- AgCuCo2F8 (Cmmm): r2SCAN+U maximum ρλ over the transport axes 186 ×10⁻¹⁶ Ω m², spin polarization of the current 100 %
- FeNb4C2S4 (P2/m): r2SCAN maximum ρλ over the transport axes 109 ×10⁻¹⁶ Ω m²
- Ti3MoAu (Cmcm): r2SCAN maximum ρλ over the transport axes 63.9 ×10⁻¹⁶ Ω m²
- orthorhombic IrRhSr$_2$N$_2$ (Pmmm): r2SCAN maximum ρλ over the transport axes 128 ×10⁻¹⁶ Ω m²
- tetragonal ZnMg$_8$ (I4/mmm): r2SCAN maximum ρλ over the transport axes 9.62 ×10⁻¹⁶ Ω m²
- NiPtAg2 (P4mm): r2SCAN maximum ρλ over the transport axes 29.1 ×10⁻¹⁶ Ω m²
- monoclinic AlGa$_{17}$Zn$_{11}$ (Cm): r2SCAN maximum ρλ over the transport axes 18.2 ×10⁻¹⁶ Ω m²
- monoclinic Sc$_3$Te$_4$ (C2/m): r2SCAN+rVV10 maximum ρλ over the transport axes 210 ×10⁻¹⁶ Ω m²
- Ca2HfPt4Si3 (P-4m2): r2SCAN maximum ρλ over the transport axes 24.2 ×10⁻¹⁶ Ω m²
- trigonal Zn$_6$IrSr$_2$ (P$\bar{3}$m1): r2SCAN maximum ρλ over the transport axes 17.2 ×10⁻¹⁶ Ω m²
- tetragonal Zn$_4$AuAg$_3$Sr$_2$ (P$\bar{4}$m2): r2SCAN maximum ρλ over the transport axes 22.3 ×10⁻¹⁶ Ω m²
- tetragonal RuMg$_2$Y$_2$ (I4/mmm): r2SCAN maximum ρλ over the transport axes 20.1 ×10⁻¹⁶ Ω m²
- monoclinic Sn$_2$AuSr (P2$_1$/m): r2SCAN maximum ρλ over the transport axes 62.2 ×10⁻¹⁶ Ω m²
- Pd2Pt3In2 (C2/m): r2SCAN maximum ρλ over the transport axes 15.0 ×10⁻¹⁶ Ω m²
- tetragonal Al$_2$InAu$_7$ (I4/mmm): r2SCAN maximum ρλ over the transport axes 24.8 ×10⁻¹⁶ Ω m²
- hexagonal Ni$_2$AsTe$_2$ (P6$_3$/mmc): r2SCAN+rVV10 maximum ρλ over the transport axes 38.5 ×10⁻¹⁶ Ω m²
- hexagonal Zn$_3$Au$_2$Gd (P6/mmm): r2SCAN maximum ρλ over the transport axes 16.4 ×10⁻¹⁶ Ω m², spin polarization of the current -24 %
- hexagonal GeVS$_2$ (P6$_3$/mmc): r2SCAN maximum ρλ over the transport axes 60.5 ×10⁻¹⁶ Ω m²
- orthorhombic ThY$_3$P$_4$ (Cmmm): r2SCAN maximum ρλ over the transport axes 27.7 ×10⁻¹⁶ Ω m²
- monoclinic Zn$_8$Au$_3$ (C2/m): r2SCAN maximum ρλ over the transport axes 17.0 ×10⁻¹⁶ Ω m²
- Zr2Ni2Rh (P4/mbm): r2SCAN maximum ρλ over the transport axes 13.1 ×10⁻¹⁶ Ω m²
- orthorhombic GaCu$_2$Ba$_2$ (Immm): r2SCAN maximum ρλ over the transport axes 24.0 ×10⁻¹⁶ Ω m²
- orthorhombic Ir$_5$FeNb$_2$ (Amm2): r2SCAN maximum ρλ over the transport axes 25.3 ×10⁻¹⁶ Ω m²
- orthorhombic GaZr$_3$P (Cmcm): r2SCAN maximum ρλ over the transport axes 46.8 ×10⁻¹⁶ Ω m²